[r²SCAN] an extra Ta atom in organosilicate glass (SiCOH) with CH2 as a quarter of its bridges, charge 0, mean over cells' lowest sites (remark: the glass is a bond-switching model): Bader charge of Ta = 1.92 e, total spin moment of the cell = 1 Bohr magnetons
[r2SCAN on r2SCAN+rVV10 geometries] bare Ta(110), surface Ta atom (bonded to H and 10 Ta, and to C and Al of the adsorbate; 0.1 Å above the adsorbate-free surface's top heavy atom; one of 2 alike) beside the adsorbed product of the step AlMe2* → AlMe* + Me* (earlier: AlMe3 monomer dissociates at its bond to Me), coverage 0.81 per nm² (remark: the product may have lower forms): atoms-in-molecules (AIM) charge on Ta in the ground state = 0.07 e, Bader charge of Ta with the core hole (hole charge included) = -0.73 e, max–min spread in initial-state Ta 4f7/2 chemical shifts among like atoms = 0.16 eV
[r²SCAN] MoN in Pnma, Ta migration by the interstitial mechanism, axes b < c < a: net atomic charge of Ta from Bader analysis, lowest-energy state = 2.01 e, magnetic moment of the tantalum atom in the minimum-energy configuration = 0 Bohr magnetons, relaxation volume in the lowest-energy state = 25.1 Å³, minimum Ta-N distance in the ground state = 2.13 Å, minimum Ta-Mo distance in the ground state = 2.70 Å